V(100) (Im-3m) on InN(11-20) (P63mc); r²SCAN+rVV10 with HSE06 band edges (remark: this method failed a lab check: a barrier's change between two metals on one substrate); electron barrier height -0.66 eV; hole barrier height 1.34 eV
Sr(111) on a C(111) (diamond type) substrate; r²SCAN+rVV10 with HSE06 band edges; electron barrier height 3.63 eV
V3Si/Ga2AsP(110) contact; r²SCAN with HSE06 band edges (remark: this method failed a lab check: a barrier's change between two contacts on one III–V crystal; this method failed a lab check: a barrier's change between two nitrides or other such compounds on Si or Ge); electron barrier height 1.08 eV; hole barrier height 0.72 eV
CrB on c-BN(110); r²SCAN with HSE06 band edges (remark: this method failed its lab check); electron barrier height 3.01 eV; hole barrier height 2.77 eV
MgEr/α-Ga2O3(11-20) contact; r²SCAN with HSE06 band edges (remark: this method failed its lab check; 4f levels left out); electron barrier height 0.08 eV; hole barrier height 4.54 eV
R32 Ni3S2(10-11) on Cmc21 SrBi2Ta2O9(100); r²SCAN+rVV10 with HSE06 band edges (remark: this method failed a lab check: a barrier's change between two metals on one substrate); electron barrier height 0.41 eV; hole barrier height 3.32 eV
α-In2Se3 monolayer (tetrahedral In down) in contact with Ag(110); r²SCAN+rVV10 with HSE06 band edges (remark: this method failed a lab check: a barrier's change between two contacts, against spectra); electron barrier height 0.099 eV; hole barrier height 1.438 eV
TiN(100) (Fm-3m) on ZnS(110) (F-43m); r²SCAN+rVV10 with HSE06 band edges (remark: this method failed a lab check: a barrier's change between two metals on one substrate); electron barrier height 0.69 eV; hole barrier height 2.71 eV